First-principles data

When Y3Ag3HfSe8 (R-3m, #166) is calculated with r2SCAN+rVV10, the average partial charge on silver by Bader partitioning is 0.44 e, the average partial charge on yttrium by Bader partitioning is 1.95 e, the average partial charge on hafnium by Bader partitioning is 2.15 e and the average partial charge on selenium by Bader partitioning is -1.17 e.
When NiPtSb4 (P2/m, #10) is calculated with r²SCAN, the mean Bader atomic volume of nickel is 14.3 Å3, the mean Bader atomic volume of platinum is 22.8 Å3 and the mean Bader atomic volume of antimony is 24.5 Å3.
When V3NiRu4 (I4/mmm, #139) is calculated with r²SCAN, the ε1 at 633 nm is -2.4 and the imaginary permittivity ε″ at 633 nm is 47.
When C14H12FNO2 (Pc, #7) is calculated with r2SCAN+rVV10, the atomic volume is 9.3 Å³/atom.